First-principles data

InSnSb (space group P3m1), dilute Ag impurity; r2SCAN+rVV10; heat of solution of Ag: 0.10 eV; heat of solution of Ag at saturation: 0.10 eV; change of volume by one atom of Ag: -9.8 Å³
TaRu7 (space group P-6m2), dilute Ag impurity; DFT-PBEsol; heat of solution of Ag: 1.21 eV; heat of solution of Ag at saturation: 1.21 eV; change of volume by one atom of Ag: 2.4 Å³